Computed values

| Formula | System | Functional | Remark | Result |
|---|---|---|---|---|
| gaseous Ag(allyl) | - | ωB97M-V//PBE0-D3(BJ) | - | ground-state spin multiplicity 1 |
| a-InGaZnO (In:Ga:Zn = 3:1:2) | O atom (bonded to 1 In and 2 Zn; to 2 In and 2 Zn without the defect; 2.57 Å from the defect) at an O vacancy (charge 0; the missing O was bonded to 3 In and 1 Zn; nearest metals Zn at 1.5 Å, In at 2.0 Å, In at 2.4 Å, In at 2.7 Å and In at 3.4 Å) | HSE06 on r2SCAN geometries | such values missed their lab check; a learned potential made the glass; includes a lasting rearrangement of the glass | quadrupole coupling C_Q of ¹⁷O -4.01 MHz |
| amorphous InGaZnO4 of low density (5.24 g/cm³) | In atom (bonded to 5 O; 2.78 Å from the defect) at interstitial H (charge +1; as a hydroxyl; nearest metals Zn at 2.6 Å, Zn at 2.6 Å, In at 2.8 Å, In at 2.9 Å and Ga at 3.2 Å) | LAK on r2SCAN geometries | such values missed their lab check, which had only other elements; a learned potential made the glass | quadrupole coupling C_Q of ¹¹⁵In -229 MHz |
| AbA–CbC bilayer heterostructure with MoSe2 beneath H-MoSTe (atomic planes Te, Mo, S from the top down) | bottom-up stacking notation, uppercase anions, strained into a commensurate 1×1 cell | DFT (LDA) | not checked against measurements | energy relative to AbA BaB stacking 13.62 meV per unit cell; interlayer spacing between the facing atomic planes 2.924 Å; electrostatic potential step (vacuum above minus below) 1278.1 mV; interlayer shear mode of rigid layers 17.9 cm-1; interlayer breathing mode of rigid layers 27.5 cm-1 |
| β-Si3N4(0001) with 6.0 OH/nm² and 6.0 NH/nm² | (ethylcyclopentadienyl)(pyrrolyl)ruthenium adsorbed, 1.50 nm² periodic slab model | transition-state theory on HSE06-D3(BJ)//r2SCAN+rVV10 | not checked against measurements; the slab has a lower form | Arrhenius activation energy of molecular desorption (250 °C) 1.01 eV; log10 of the rate constant of molecular desorption in s⁻¹ (150 °C) 6.2; log10 of the rate constant of molecular desorption in s⁻¹ (250 °C) 8.5; log10 of the rate constant of molecular desorption in s⁻¹ (350 °C) 10.1; log10 of the rate constant of molecular desorption in s⁻¹ (450 °C) 11.2 |
| clean InP(110) surface | Hf atom (in C6H18HfN3; bonded to 3 N, and to P of the surface) of the adsorbed product of the step Hf(NMe2)4 → Hf(NMe2)3* + NMe2*, θ = 0.68 nm⁻² | r2SCAN on r2SCAN+rVV10 geometries | the product may have lower forms | Bader charge of Hf (ground state) 2.20 e; Bader charge of Hf (with the core hole, counting its charge) 2.09 e; adsorbate's gain of Bader electrons with the core hole (which overstates the charge transfer) 0.47 |
| M-phase (P21/c) HfO2 (-111) film with 5 layers of metal ions and vacuum on both sides | bare slab subjected to a biaxial strain of -3% | one-shot HSE06 on r2SCAN+rVV10 orbitals and geometries | not checked against measurements; the k-mesh can miss a band edge | electron affinity (from the bulk band edge, mean of both faces) 2.48 eV |
| gaseous (3-dimethylaminopropyl)dimethylindium (InMe2(dmp)) | C atom (bonded to 3 H and In; one of 2 alike), isolated molecule | PBEsol ΔSCF on r2SCAN+rVV10 geometries | its lab check passed, but lacked some of these elements | core-level C 1s binding energy (from the vacuum level, calibrated to one measured line) 288.84 eV; core-level C 1s binding-energy shift (relative to C bonded to 4 H in gaseous CH4) -2.00 eV |
| overlayer of SiCl on Si-terminated NbSi2(10-12) | periodic surface cell of 1.53 square nanometres | rev-vdW-DF2 | not checked against measurements | mean formation energy per adsorbate (0.7 per nm², against SiH4(g), HCl(g) and H2(g)) -1.68 eV; mean formation energy per adsorbate (2.6 per nm², against SiH4(g), HCl(g) and H2(g)) -1.72 eV; mean formation energy per adsorbate (3.9 per nm², against SiH4(g), HCl(g) and H2(g)) -1.70 eV; mean formation energy per adsorbate (7.8 per nm², against SiH4(g), HCl(g) and H2(g)) -1.38 eV; mean formation energy per adsorbate (8.5 per nm², against SiH4(g), HCl(g) and H2(g)) -1.31 eV |
| conversion of Br2 and InCl2(AsH2)(H2O) to AsH2Br and InBrCl2(H2O) in an aqueous medium | in pure water, 1 M undissociated molecules, continuum solvation only | ωB97M-V/SMD//B3LYP-D4 | checked against only a few measurements | Gibbs energy of reaction at 25 °C -188.9 kJ/mol; electronic energy of reaction -188.9 kJ/mol |
| the reaction Mo(CH2CHCH2)Cp(CO)* → Mo(CH2CHCH2)(CO)* + (Cp)* on Mo(321) | - | harmonic transition-state theory on r2SCAN+rVV10//rev-vdW-DF2 | the same calculation in rev-vdW-DF2 missed its lab check on barriers; the saddle is mainly another motion than the bond's breaking | log10 of the forward rate constant in s⁻¹ (200 °C) 10.7; log10 of the forward rate constant in s⁻¹ (300 °C) 11.1; log10 of the forward rate constant in s⁻¹ (400 °C) 11.3; log10 of the backward rate constant in s⁻¹ (300 °C, per site at unit coverages) 4.3 |
| gaseous CrO2Me2 | name: dimethyldioxochromium | ωB97X-D3(BJ) | - | Hirshfeld charge on the Cr atom 0.72 e; Hirshfeld charge on each O atom -0.30 e; Hirshfeld charge on each methyl ligand -0.06 e |
| the second transition state in the aqueous cleavage of the Si-O bond of Si(OH)3-OCH3 (a cluster model of deposited SiO2) by HF with H3O⁺ | 3 further explicit waters, etchant at 1 mol/L, its parts already together, associative path; at this point: Si-O breaks | B3LYP-D4/C-PCM | - | Si-O distance (bond to the leaving group) 2.560 Å; magnitude of the imaginary frequency 81 cm-1 |
| a-InGaZnO (In:Ga:Zn = 1:3:2) | O atom (neighbours Ga at 1.87 Å (which has 4 O), Ga at 1.92 Å (3 O), In at 2.09 Å (5 O); 2.3 Å from the defect) at an O vacancy (charge 0; the missing O was bonded to 1 In, 1 Ga and 1 Zn; nearest metals Ga at 1.4 Å, Zn at 1.6 Å, In at 2.4 Å, Ga at 3.1 Å and In at 3.4 Å) | LAK on r2SCAN geometries | such values missed their lab check; a learned potential made the glass | quadrupole coupling C_Q of ¹⁷O 5.78 MHz; field-gradient asymmetry η 0.18 |
| O-precovered Rh(111) (6.0 O per nm²) with adsorbed CF3 | periodic surface cell of 1.01 square nanometres | optB88-vdW//rev-vdW-DF2 | the same calculation in rev-vdW-DF2 missed its lab check on clean surfaces | formation energy (against HF(g), CH4(g) and H2(g)) 2.09 eV; change in adsorption energy from the clean surface (positive if weaker) 0.13 eV |
| CH3NH_ads → CH2NH_ads + H_ads on silicon-terminated Mo5Si3(110) | - | r2SCAN+rVV10//rev-vdW-DF2 | not checked against measurements | reaction energy (each species adsorbed separately) -0.02 eV |
| post-reaction complex for the gas-phase ligand metathesis WF6 + AlH3 → WHF5 + AlH2F | spin singlet | r2SCAN-D4//ωB97X-D3(BJ) | not checked against measurements | enthalpy at 298 K relative to the separated reactants -168.0 kJ/mol |
| calcium-doped Hf0.5Zr0.5O2 in the polar Pca2_1 phase, Ca on 3.12% of cation sites with compensating V_O on 1.56% of O sites | (111) film, -1% epitaxial strain, one Zr16Hf15CaO63 SQS supercell | r2SCAN+rVV10 | - | effective coordination number of Ca 5.9; mean bond length of Ca 2.289 Å; effective coordination number of Hf 6.7; mean bond length of Hf 2.122 Å; effective coordination number of Zr 6.7; mean bond length of Zr 2.137 Å |
| W on In's site with added H near the interface of amorphous HfO2 on amorphous In3GaZn2O8 | 3.0 Å into the amorphous In3GaZn2O8 from interface 1 | hybrid DFT (HSE06) | one site in one model; the passivant doesn't stay bonded at the defect | net spin moment (charge state +4) 0.00 μB |
| the gas-phase ligand exchange SnCl4 + SiH2Cl2 → SnHCl3 + SiHCl3 | - | PW6B95-D3(BJ)//ωB97X-D3(BJ) | not checked against measurements | activation enthalpy at 298 K (from separated reactants, singlet path) 119.8 kJ/mol |
| methylated a-SiO2 slab modeling SiOCH, bearing 2.8 Si-CH3 groups and 1.4 OH groups per nm² | reaction O-H* + Ta(NtBu)(NMe2)3 → O-Ta(NtBu)(NMe2)2* + HNMe2 (Ta(NtBu)(NMe2)3 = (tert-butylimido)tris(dimethylamido)tantalum) at a full inhibitor layer of (dimethylamino)trimethylsilane (bound by SiMe3(NMe2) + H* → SiC3H9* + C2H7N; 0.7 per nm²), supercell area 1.45 nm², p_gas = 10 Pa | transition-state theory on HSE06-D3(BJ)//r2SCAN+rVV10 | not checked against measurements; one patch of a glass that a learned potential made; the slab may have a lower form; with estimated vibrations | Arrhenius activation energy of the reaction from the adsorbed state (250 °C) 0.63 eV; log10 of the rate constant of the reaction from the adsorbed state in s⁻¹ (250 °C) 6.6; log10 of the reverse rate constant in s⁻¹ (250 °C) 5.8; log10 of the reaction probability per collision (250 °C) -3.8 |
| gaseous ZrCl3(NHMe) | name: trichloro(methylamido)zirconium | ωB97X-D3(BJ) | - | zero-point energy 1.568 eV |
| ferroelectric lithium tantalate | Al-on-Ta substitution | DFT (r2SCAN) | this charge state isn't settled | Bader charge of the Al atom (defect charge +3) 2.59 e; Bader charge of the Al atom (defect charge +2) 2.60 e; Bader charge of the Al atom (defect charge +1) 2.60 e; Bader charge of the Al atom (defect charge -2) 2.61 e |
| PCl(NCO)⁻ formation by electron attachment to gas-phase PCl2(NCO) with loss of a neutral chlorine atom | - | CCSD(T)//ωB97X-D3(BJ) | not checked against measurements | thermochemical threshold energy at 0 K 1.53 eV |